DFT results

Compound	Space group	lab value	Functional	Result
Ga2(HPO3)3·4H2O	P2_1	-	r²SCAN	crystallographic density Dx 2.57 g cm⁻³; energy above the convex hull of competing phases 3 meV atom⁻¹; cohesive energy (E_coh) 4.22 eV/atom
RhAl5	I4/mcm	-	r²SCAN	crystallographic density Dx 4.00 g cm⁻³; energy above the convex hull of competing phases 9 meV atom⁻¹; cohesive energy (E_coh) 4.36 eV/atom; DOS(EF) 0.29 per eV per atom
H1 In1 S2	Pmn2_1	-	r²SCAN	crystallographic density Dx 4.05 g cm⁻³; cohesive energy (E_coh) 3.19 eV/atom
Na2 Pd1 Se1 Te1	Cmc2_1	-	r²SCAN	crystallographic density Dx 4.80 g cm⁻³; energy above the convex hull of competing phases 37 meV atom⁻¹; cohesive energy (E_coh) 3.08 eV/atom
Ba2 C2 Ir1	P-3m1	-	PBE	crystallographic density Dx 6.82 g cm⁻³; energy above the convex hull of competing phases -106 meV atom⁻¹; cohesive energy (E_coh) 5.56 eV/atom; DOS(EF) 0.77 per eV per atom
H4 I3 In2 N1	Cmm2	-	r²SCAN+rVV10	crystallographic density Dx 4.63 g cm⁻³; energy above the convex hull of competing phases 24 meV atom⁻¹; cohesive energy (E_coh) 2.85 eV/atom
Au2Be3	I4/mmm	-	r²SCAN	crystallographic density Dx 11.25 g cm⁻³; cohesive energy (E_coh) 3.69 eV/atom; DOS(EF) 0.181 per eV per atom
As1 P1 Ru1	P2/m	As1 P1 Ru1 (loellingite, Pnnm): density = 7.41 g/cm³ (298 K)	r²SCAN+rVV10	crystallographic density Dx 7.34 g cm⁻³; energy above the convex hull of competing phases 40 meV atom⁻¹; cohesive energy (E_coh) 4.98 eV/atom
Ca1 Mg1 P2	R-3m	-	r²SCAN	crystallographic density Dx 2.54 g cm⁻³; energy above the convex hull of competing phases 474 meV atom⁻¹; cohesive energy (E_coh) 3.24 eV/atom; DOS(EF) 0.50 per eV per atom
Li5 Pd1 Se1	P4/mmm	-	r²SCAN	crystallographic density Dx 3.25 g cm⁻³; cohesive energy (E_coh) 2.75 eV/atom; DOS(EF) 0.204 per eV per atom
Ac1 In2 Ra1	P4/mmm	-	r²SCAN	crystallographic density Dx 7.37 g cm⁻³; energy above the convex hull of competing phases 41 meV atom⁻¹; cohesive energy (E_coh) 2.93 eV/atom; DOS(EF) 0.64 per eV per atom
N3 Ta2	Cmcm	-	r²SCAN	crystallographic density Dx 12.83 g cm⁻³; cohesive energy (E_coh) 7.25 eV/atom; DOS(EF) 0.168 per eV per atom
Cs2 F4 Mg1	I4/mmm	-	r²SCAN	crystallographic density Dx 4.72 g cm⁻³; energy above the convex hull of competing phases 3 meV atom⁻¹; cohesive energy (E_coh) 4.28 eV/atom
Ti3TlN	Pm-3m	-	r²SCAN	crystallographic density Dx 8.07 g cm⁻³; energy above the convex hull of competing phases 38 meV atom⁻¹; cohesive energy (E_coh) 5.05 eV/atom; DOS(EF) 0.43 per eV per atom
demicheleite-(I) (BiSI)	Pnma	density = 6.75 g/cm³ (paraelectric phase I, X-ray density)	rev-vdW-DF2	crystallographic density Dx 6.06 g cm⁻³
KBa2SbO	P4/mmm	-	r²SCAN+rVV10	crystallographic density Dx 4.96 g cm⁻³; energy above the convex hull of competing phases -7 meV atom⁻¹; cohesive energy (E_coh) 3.96 eV/atom
Hf2Se	R3m	-	r²SCAN	crystallographic density Dx 11.60 g cm⁻³; cohesive energy (E_coh) 5.95 eV/atom; DOS(EF) 0.554 per eV per atom
tin(IV) selenite (Sn(SeO3)2)	P-3	Sn(SeO3)2 (α, cubic, Pa-3): density = 4.534 g/cm³ (single crystal, calculated from X-ray cell)	r²SCAN	crystallographic density Dx 4.49 g cm⁻³; energy above the convex hull of competing phases 50 meV atom⁻¹; cohesive energy (E_coh) 3.91 eV/atom
iridium(III) iodide (IrI3)	C2/m	density = 7.4 g/cm³ (monoclinic)	r²SCAN+rVV10	crystallographic density Dx 7.26 g cm⁻³; energy above the convex hull of competing phases -99 meV atom⁻¹; cohesive energy (E_coh) 3.19 eV/atom
Li3PdH4	P-6m2	-	PBEsol	crystallographic density Dx 3.28 g cm⁻³; DOS(EF) 0.05 per eV per atom
Sc(SCN)Cl2	Pmc21	-	r²SCAN+rVV10	crystallographic density Dx 2.25 g cm⁻³; energy above the convex hull of competing phases 135 meV atom⁻¹; cohesive energy (E_coh) 5.03 eV/atom
B2 S1 Ti2	P6_3/mmc	-	r²SCAN+rVV10	crystallographic density Dx 4.59 g cm⁻³; energy above the convex hull of competing phases 26 meV atom⁻¹; cohesive energy (E_coh) 6.44 eV/atom; DOS(EF) 0.19 per eV per atom
K2Na3Au5H15	C2/m	-	r²SCAN	crystallographic density Dx 6.04 g cm⁻³; energy above the convex hull of competing phases 37 meV atom⁻¹; cohesive energy (E_coh) 2.45 eV/atom
La2In	P63/mmc	-	r²SCAN	crystallographic density Dx 6.57 g cm⁻³; cohesive energy (E_coh) 3.90 eV/atom
F1 Mg1 Rb1 S1	P3m1	-	r²SCAN	crystallographic density Dx 2.84 g cm⁻³; energy above the convex hull of competing phases 47 meV atom⁻¹; cohesive energy (E_coh) 3.91 eV/atom
As2 B1 Na3	R-3c	-	r²SCAN+rVV10	crystallographic density Dx 2.65 g cm⁻³; cohesive energy (E_coh) 3.02 eV/atom
NaCdP	P63mc	-	r²SCAN+rVV10	crystallographic density Dx 4.57 g cm⁻³; cohesive energy (E_coh) 2.42 eV/atom
Cu1 Nb1 S2	P6_3/mmc	-	r²SCAN	crystallographic density Dx 5.92 g cm⁻³; cohesive energy (E_coh) 4.93 eV/atom
BaTeS3	P21/m	-	r²SCAN	crystallographic density Dx 4.04 g cm⁻³; energy above the convex hull of competing phases 10 meV atom⁻¹; cohesive energy (E_coh) 3.69 eV/atom
YBiS2I2	Pmm2	-	r²SCAN+D4	crystallographic density Dx 4.79 g cm⁻³; energy above the convex hull of competing phases 36 meV atom⁻¹
H2 Na2 Pt1	Fdd2	-	r²SCAN	crystallographic density Dx 4.88 g cm⁻³; energy above the convex hull of competing phases 78 meV atom⁻¹; cohesive energy (E_coh) 2.80 eV/atom
Sc2HfSe4	Pm	-	r²SCAN+rVV10	crystallographic density Dx 6.29 g cm⁻³; energy above the convex hull of competing phases 30 meV atom⁻¹; cohesive energy (E_coh) 5.48 eV/atom; DOS(EF) 0.30 per eV per atom